DFT results

Within r²SCAN+rVV10, RhSbTe(100) surface (P213, no. 198) is found to have a surface energy σ of 1.1 J m-2. The (041) face of hafnium zirconium copper silicide HfZrCuSi4 (Cmcm, no. 63) was studied in DFT-r2SCAN, where its surface energy σ equals 1.8 J m-2. The (110) face of Ni-V-Al compound Ni2VAl (Fm-3m, no. 225) (NSP calculation) was studied in DFT-r2SCAN, where its surface energy σ equals 2.1 J m-2. Within DFT-r2SCAN, the (01-18) surface of Mn3Fe2 (R-3m) is found to have a surface energy σ of 1.9 J m-2. Within DFT-r2SCAN, Be2GeP4Sn(100) surface (I-4, no. 82) is found to have a surface energy σ of 1.1 J m-2. The (101) surface of BaLa17Sc6O36 (P1) was studied in DFT-r2SCAN, where its surface energy σ equals 1.0 J m-2. The (010) face of calcium magnesium fluoride CaMgF4 (C2/c, no. 15) was studied in DFT-r2SCAN, where its surface energy σ equals 0.6 J m-2. The (111) surface of B19 WIr (Pmma) was studied in DFT-r2SCAN, where its surface energy σ equals 3.2 J m-2. Within r²SCAN+rVV10, As3Ge2Li(021) surface (Cc, no. 9) is found to have a surface energy σ of 0.7 J m-2. The (010) surface of Sr2LaBiO6 (P21/c) was studied in r²SCAN+rVV10, where its surface energy σ equals 1.2 J m-2. Al2GeN4Zn(102) surface (I-42m, no. 121) was studied in r²SCAN+rVV10, where its surface energy σ equals 2.5 J m-2. Within DFT-r2SCAN, the (001) face of lithium zinc gallium sulfide LiZn2GaS4 (I-42m, no. 121) is found to have a surface energy σ of 0.7 J m-2. Within DFT-r2SCAN, Al3Cr4GaMg4S16(001) surface (P2/m, no. 10) is found to have a surface energy σ of 0.7 J m-2. The (221) face of lanthanum gallium aluminum oxide La8GaAl7O24 (Pm-3m, no. 221) was studied in DFT-r2SCAN, where its surface energy σ equals 2.0 J m-2. Within DFT-r2SCAN, the (100) face of Pd-Au compound Pd3Au13 (Amm2, no. 38) is found to have a surface energy σ of 1.2 J m-2. Within DFT-r2SCAN, the (11-24) surface of BaAuGa (P63/mmc) is found to have a surface energy σ of 0.6 J m-2. Within DFT-r2SCAN, the (100) surface of NbRh (P4/mmm) is found to have a surface energy σ of 2.6 J m-2. Within DFT-r2SCAN, the (10-12) face of Mn-Pt compound Mn3Pt (P63/mmc, no. 194) is found to have a surface energy σ of 1.7 J m-2. The (112) face of Th-Fe-Ir compound ThFeIr2 (P4/mmm, no. 123) was studied in DFT-r2SCAN, where its surface energy σ equals 1.1 J m-2. The (101) surface of LaScSi3 (Cmcm) was studied in r²SCAN+rVV10, where its surface energy σ equals 1.1 J m-2. Within DFT-r2SCAN, the (101) face of tantalum gallium nitride Ta4Ga2N (Pbam, no. 55) is found to have a surface energy σ of 2.4 J m-2. cadmium hexafluorozirconate(0001) surface (R-3, no. 148) was studied in r²SCAN+rVV10, where its surface energy σ equals 0.5 J m-2. The (110) surface of Y8WNi8Bi7 (F-43m) was studied in DFT-r2SCAN, where its surface energy σ equals 1.1 J m-2. The (10-13) surface of SrNi2Ge (P63/mmc) (no spin) was studied in DFT-r2SCAN, where its surface energy σ equals 1.2 J m-2.